| formula | symmetry | method | shear modulus [GPa] | Young's modulus [GPa] |
|---|---|---|---|---|
| Mg$_{2}$Fe$_{3}$GeSi$_{2}$N$_{8}$ | #81 | r²SCAN | 90 | 233 |
| MgCo6Si6 | P6/mmm | r²SCAN | 132 | 325 |
| TiSnO4 | Pc | r²SCAN | 91 | 238 |
| Ni$_{2}$Be$_{5}$ intermetallic | #191 | r²SCAN | 97.7 | 244 |
| NiSc$_{4}$N$_{4}$H | #71 | r²SCAN | 143 | 347 |
| Ca$_{5}$Sm$_{2}$Rh intermetallic | #166 | GGA-PBEsol | 9 | 23 |
| Cu$_{2}$ZnSnSe$_{2}$S$_{2}$ | #42 | r²SCAN | 29 | 77 |
| CuPt-type In$_{0.5}$Ga$_{0.5}$As | - | r2SCAN+rVV10 | 36 | 90 |
| WOBr4 | I4 | r²SCAN | 6 | 16 |
| Li$_{2}$Zr$_{3}$N$_{4}$ (lithium zirconium nitride) | #164 | r²SCAN | 117 | 287 |
| yttrium dichloride | #194 | GGA-PBEsol | 7 | 17 |
| ScAl13N14 | P3 | r²SCAN | 121 | 303 |
| CoNi$_{3}$Si$_{8}$ (cobalt nickel silicide) | #221 | r²SCAN | 86 | 221 |
| MnCrNbO$_{6}$ (manganese chromium niobium oxide) | #149 | r²SCAN | 135 | 344 |
| MgRu2Ir3 | P4mm | r²SCAN | 155 | 387 |
| Cd2ZnO3 | Imm2 | r²SCAN | 22 | 62 |